First-principles data

r2SCAN run on TiZr2B6 [P6/mmm] finished: bulk modulus B_0 = 246 GPa